Computed values

| compound | symmetry | functional | formation enthalpy [eV/atom] |
|---|---|---|---|
| Ti₅Pt₄Au | P4/mmm, no. 123 | r2SCAN | -0.87 |
| Rb₅Ce₂Br₁₂ | C2/m, no. 12 | r2SCAN+U | -1.96 |
| C₆H₅Cl₂N | P2₁/c, no. 14 | r2SCAN+rVV10 | -0.12 |
| La2AlSi2 | P4/mbm | r2SCAN | -0.68 |
| La₂Ru₂Zn₁₅ | R-3m, no. 166 | r2SCAN | -0.27 |
| ScHf2Rh4Zn | R-3m | r2SCAN | -0.94 |
| K₄Sm₃TbTe₈ | R-3m, no. 166 | r2SCAN+rVV10 | -1.67 |
| CsHgMoCl₆ | P312, no. 149 | r2SCAN+U+rVV10 | -1.35 |
| Th2AmAs3 | Immm | r2SCAN+rVV10 | -1.60 |
| La₄YGa₅ | P4/mmm, no. 123 | r2SCAN | -0.63 |
| Mg₁₆ZrAl₁₂ | R3m, no. 160 | r2SCAN | -0.05 |
| Fe₂PdCl₈ | C2/m, no. 12 | r2SCAN+U+rVV10 | -0.86 |
| Li₂GdScF₈ | I-4, no. 82 | r2SCAN | -3.94 |
| Nb₁₂Sn₃Te | Pmmm, no. 47 | r2SCAN | -0.25 |
| Sr5Ge2P6 | Pbam | r2SCAN+rVV10 | -0.99 |
| K₂Mg₅In₃ | I4/mmm, no. 139 | r2SCAN | -0.14 |
| Sc₅Mg₄Ga | P4/mmm, no. 123 | r2SCAN | -0.17 |
| Pt₂Sn₅ | R-3m, no. 166 | r2SCAN | -0.31 |
| Rb3U2NpO9 | P-3m1 | r2SCAN | -3.11 |
| WFe3 | P4/mmm | r2SCAN | 0.10 |
| Hf₆RuBi₂ | P-62m, no. 189 | r2SCAN | -0.31 |
| Gd₃AlS₆ | Cmc2₁, no. 36 | r2SCAN | -2.10 |
| Ti4InSb | C2/m | r2SCAN | -0.33 |
| ScInTe2 | R-3m | r2SCAN+rVV10 | -0.99 |